Calculated properties

According to r2SCAN, calibrated, Fe3O3(OH)2 [P21/m] (element: Fe) has a Mössbauer isomer shift (IS) of iron-57 of 0.65 mm/s.
At the r2SCAN, calibrated level, C₂FeLiN₄ [Pnnm] (element: Fe) shows a Mössbauer isomer shift (IS) of iron-57 of 0.51 mm/s.
At the r2SCAN, calibrated level, O3-FeNaO₂ (element: Fe) shows a Mössbauer isomer shift (IS) of iron-57 of 0.49 mm/s.